Calculated properties

compound, symmetry, case, functional, lowest r2SCAN phonon frequency among zone-center optical and cell-doubling modes [cm⁻¹]
AgCs3O, P63/mmc, element: Ag, r2SCAN meta-GGA, 11
CaPbSr, Pnma, element: Sr, r2SCAN meta-GGA, 31
AcNaPo2, R-3m, element: Na, r2SCAN meta-GGA, 21